FeNbSe4 in Cm, #8; r2SCAN; DOS(EF): 0.240 states/eV per atom
VN in P63mc, +1.5% biaxial strain in the (0001) plane, other dimensions held; SCAN; DOS(EF): 0.481 states/eV per atom; average Fermi velocity: 2.348 10⁵ m/s
delta-NbN; r2SCAN; DOS(EF): 0.417 states/eV per atom; average Fermi velocity: 9.185 10⁵ m/s
Ge2Ga2Te5 in P-3m1, #164; rVV10; DOS(EF): 0.407 states/eV per atom
RhSn in P6_3/mmc, #194; PBE; DOS(EF): 0.361 states/eV per atom; average Fermi velocity: 7.952 10⁵ m/s
PdNiGe2 in P4mm, #99; PBEsol; DOS(EF): 0.293 states/eV per atom; average Fermi velocity: 6.563 10⁵ m/s
PtNiCu2 in C2/m; PBE; DOS(EF): 0.590 states/eV per atom; average Fermi velocity: 4.593 10⁵ m/s
Y2CoTiO6 in Fm-3m, #225; r2SCAN; DOS(EF): 0.235 states/eV per atom; spin polarization near the Fermi level: 84.60 %; highest spin moment of any atom: 0.804 Bohr magnetons